Q: What does BEEF-vdW give for Co4Pt5Ni (No. 10)?
A: The mean density of states in a window of roughly ±0.2 eV centred on EF is 1.048 states/eV per atom, the spin polarization near EF is -61.65 % and the maximum local spin moment is 1.861 μB.

Q: What does AM05 give for Rb3RhO4 (I4/mmm)?
A: The mean density of states in a window of roughly ±0.2 eV centred on EF is 0.634 states/eV per atom, the spin polarization near EF is 98.86 % and the maximum local spin moment is 0.901 μB.